First-principles data

r²SCAN+rVV10 run on C10H12MnN2O6 (C2/c), (010) surface, ending in 2 H (out of O2H2) over 2 O (out of O2H2) and 2 H finished: local magnetic moment of the topmost Mn atoms = 3.98 μ_B
HSE06 run on CdHgO2 (R-3m, #166), Cl(O) finished: charge-state transition level (+1/0) referenced to the VBM = 1.85 eV, charge-state transition level (+1/0) under the CBM = 0.07 eV
r²SCAN+rVV10 run on luzonite-type As4GaIn3 (P-43m, #215), (110) facet, outermost layer InGaAs2, subsurface As, from the bulk band edges finished: conduction band minimum below the vacuum level = 4.9 eV
HSE06 run on Ge2O5Sr (P-1, #2), (100) facet, outermost layer O, subsurface Sr, from the bulk band edges finished: E_vac − E_VBM = 8.6 eV